DFT results

NbNi9Al2 (P4/mmm), -1.5% uniaxial strain along [100]; optB88-vdW; strain energy: 1.357 meV per atom; stress along the uniaxial loading direction (positive for tension): -2.622 GPa